| compound | symmetry | theory | result |
|---|---|---|---|
| monoclinic RbSnClF₂ | No. 8 | r2SCAN+rVV10 | 3p-projected electron count per Cl site in the occupied bands 5.6; mean energy of the filled chlorine 3p states measured from the valence band edge -2.14 eV; 2p-projected electron count per F site in the occupied bands 5.7; mean energy of the filled fluorine 2p states measured from the valence band edge -3.72 eV |
| orthorhombic ScPdGa₄ | No. 63 | DFT (r2SCAN) | 3d-projected electron count per Sc site in the occupied bands 1.8; barycentre of the filled part of the Sc 3d band referenced to the Fermi energy -2.11 eV; 4d-projected electron count per Pd site in the occupied bands 9.2; barycentre of the filled part of the Pd 4d band referenced to the Fermi energy -4.29 eV; 4s-projected electron count per Ga site in the occupied bands 1.1; barycentre of the filled part of the Ga 4s band referenced to the Fermi energy -6.70 eV |